First-principles data

GGA-PBEsol run on ordered TiAuIn1.5Ga0.5 in Fmmm finished: mean density of states in a window of roughly ±0.4 eV centred on E_F = 0.530 states/eV per atom, Voigt–Reuss–Hill shear modulus = 47.43 GPa, Young's modulus (Voigt–Reuss–Hill average) = 125.2 GPa, maximum phonon frequency at Γ (simulation cell) = 248.5 cm⁻¹, ΔE_mix vs. P4/mmm TiAuIn2 and P4/mmm TiAuGa2 = 25.39 meV atom⁻¹, isotropic Poisson ratio (VRH) = 0.320
HISS run on MoNb4Si in Cmmm finished: mean density of states in a window of roughly ±0.4 eV centred on E_F = 0.424 states/eV per atom, maximum phonon frequency at Γ (simulation cell) = 344.2 cm⁻¹, ΔE_mix vs. Cmmm Nb5Si and Cmmm Mo5Si = -26.48 meV atom⁻¹
rev-vdW-DF2 run on HfSb2ScTi2 in I4mm finished: mean density of states in a window of roughly ±0.4 eV centred on E_F = 0.847 states/eV per atom
v2-sregTM run on Cu2AlGa3O8 in R-3m finished: mean density of states in a window of roughly ±0.4 eV centred on E_F = 0.406 states/eV per atom, spin polarisation of the electronic states near the Fermi level = -87.81 %, largest single-site spin moment (m_max) = 0.655 Bohr magnetons
rev-vdW-DF2 run on AsCu3S4 in Pmn2_1, ε_biax = +1% in the (100) plane, all other strains zero finished: mean density of states in a window of roughly ±0.4 eV centred on E_F = 0.222 states/eV per atom
AM05 run on ordered Y2Hf0.5Zr0.5N3 in C2/m finished: mean density of states in a window of roughly ±0.4 eV centred on E_F = 0.190 states/eV per atom
HSEsol run on IrRh2Ti in P4/mmm finished: mean density of states in a window of roughly ±0.4 eV centred on E_F = 0.567 states/eV per atom
rVV10 run on ordered WVS0.5Se3.5 in P3m1, at the lattice parameters of W2Mo2SSe7 finished: mean density of states in a window of roughly ±0.4 eV centred on E_F = 0.282 states/eV per atom, spin polarisation of the electronic states near the Fermi level = -27.82 %, largest single-site spin moment (m_max) = 0.933 Bohr magnetons
HSE12s run on Mg2LaGdSc4Pt4 in C2/m finished: mean density of states in a window of roughly ±0.4 eV centred on E_F = 0.618 states/eV per atom, spin polarisation of the electronic states near the Fermi level = -1.34 %, largest single-site spin moment (m_max) = 7.219 Bohr magnetons
HSE run on CaIn2Sb in C2/m finished: mean density of states in a window of roughly ±0.4 eV centred on E_F = 0.360 states/eV per atom
GGA-PBEsol run on LaY in P4/mmm finished: mean density of states in a window of roughly ±0.4 eV centred on E_F = 1.451 states/eV per atom, Voigt–Reuss–Hill shear modulus = 20.73 GPa, Young's modulus (Voigt–Reuss–Hill average) = 51.71 GPa, maximum phonon frequency at Γ (simulation cell) = 124.7 cm⁻¹, isotropic Poisson ratio (VRH) = 0.247, isotropic aggregate V_P = 3.274 km/s
r²SCAN run on ordered Zr0.5Ti0.5Ta2Mo3 in C2/m, at a pressure of 7.5 GPa finished: mean density of states in a window of roughly ±0.4 eV centred on E_F = 0.951 states/eV per atom